Simulation summary

Crystal  Case  Functional  Remark  Result
amorphous HfO2 film surface with an areal OH density of 6.7/nm²  reaction O-H* + PH2(tBu) → O-PH(tBu)* + H2 (PH2(tBu) = (tert-butyl)phosphine), 1.19 nm² cell  optB88-vdW//r²SCAN+rVV10  not checked against measurements; one patch of a glass that a learned potential made; other bonds change too; the gaseous product is hardly bound there  ΔE_rxn (separated reactants → adsorbed products) 0.52 eV
hydroxylated m-ZrO2(-111) with 4.5 × 10¹⁴ bridging OH/cm²  reaction C3H9OSi* + H2 → C3H10OSi + H* at a full inhibitor layer of (dimethylamino)trimethylsilane (bound by SiMe3(NMe2) + H* → SiC3H9* + C2H7N; 3.0 per nm²), 1.33 nm² cell  optB88-vdW//r²SCAN+rVV10  r2SCAN+rVV10 missed its lab check on layers' densities and losses  ΔE_rxn (separated reactants → adsorbed products) 1.04 eV; ΔE, separated reactants → separated products 2.24 eV; ΔE_des (gaseous product) 1.20 eV